SnGe4Se5 (R3m) | PET-OMat-S (machine-learned potential) | volume 24.8 Å³/atom
tetragonal tin silicide (SnSi₅) (I4̄m2), on the lattice of GeSi5 | LAK | calculated smallest direct gap 0.595 eV
BaPbZr2O6 (Pmm2), +1% uniaxial strain along [001], other dimensions held | GGA-PBEsol | mean electron mass 0.61 m_e
tetragonal ordered TiPtGe₀.₅Si₀.₅ (P4̄m2), +1.5% biaxial strain in the (001) plane, other dimensions held | GGA-PBEsol (remark: without LO-TO splitting) | top optical phonon 328 cm-1
rhombohedral Ir₄PtNi₂Al intermetallic (R3̄m) | PET-OMat-S (machine-learned potential) | energy of formation -0.06 eV/atom
WMo4As3P2 (Cm) | AM05 | calculated band gap 0.00 eV
rock-salt TiN (Fm-3m), +0.75% uniaxial strain along [111] | GFN1-xTB (tight binding) | energy relative to the unstrained cell 0.571 meV/atom | uniaxial stress, positive in tension 2.009 GPa
hexagonal LaAg₂ intermetallic (P6/mmm), on the lattice of LaZn2 | GGA-PBEsol | lowest optical phonon at the zone centre (negative if imaginary) 74.78 cm⁻¹
rhombohedral cesium bismuth tantalum chloride (Cs₄BiTaCl₁₂) (R3̄m), -0.5% biaxial strain in the (0001) plane | PW91 | hole mass (harmonic mean over directions) 3.275 m_e
trigonal ordered W₀.₂₅Mo₀.₇₅N (P3̄m1), +2% uniaxial strain along [1-100], other dimensions held | LDA | density of states within about 0.2 eV of the Fermi level 0.439 states/eV per atom | energy relative to the unstrained cell 6.842 meV/atom | uniaxial stress, positive in tension 12.24 GPa
orthorhombic potassium magnesium vanadium fluoride (K₂MgVF₇) (Imma) | PBE+U | volume 15.0 Å³/atom
tetragonal anhydrous lithium hydroxide (P4/nmm), -1.5% uniaxial strain along [100] | PBE+D3(BJ) | calculated smallest direct gap 4.387 eV